Formula; Case; Method; Remark; Quadrupole coupling C_Q of ¹¹⁵In [MHz]
amorphous In-Ga oxide (In:Ga = 3:1); In atom (bonded to 5 O at 2.02 to 2.32 Å), defect-free, quenched sample 6; r²SCAN with semicore states; "such values missed their lab check, which had only other elements; a learned potential made the glass"; 282